Computed values

HSE06 run on Cs2NbOF5 (I4mm) finished: computed lowest direct bandgap = 6.39 eV, bandgap calculated with spin–orbit coupling (SOC) = 6.39 eV
HSE06 run on BiScS3 (R3c) finished: computed lowest direct bandgap = 2.45 eV, bandgap calculated with spin–orbit coupling (SOC) = 1.61 eV, computed smallest direct gap including spin–orbit coupling (SOC) = 1.65 eV
HSE06 run on RbNaCeO3 (P21/m) finished: computed lowest direct bandgap = 4.20 eV, bandgap calculated with spin–orbit coupling (SOC) = 4.07 eV
HSE06 run on monoclinic CsIn2TiBr6 (Cm, #8) finished: computed lowest direct bandgap = 1.19 eV
HSE06 run on cubic CuCo4AlSe8 (F-43m, #216) finished: computed lowest direct bandgap = 1.86 eV, bandgap calculated with spin–orbit coupling (SOC) = 0.96 eV, computed smallest direct gap including spin–orbit coupling (SOC) = 1.75 eV
r2SCAN run on RbInMo2O8 (Pnma) finished: computed lowest direct bandgap = 4.33 eV
HSE06 run on Cs2CaAt2Cl2 (I4/mmm) finished: computed lowest direct bandgap = 4.62 eV, bandgap calculated with spin–orbit coupling (SOC) = 3.73 eV, computed smallest direct gap including spin–orbit coupling (SOC) = 3.73 eV
HSE06 run on orthorhombic CrN (Cmcm, #63) finished: computed lowest direct bandgap = 2.46 eV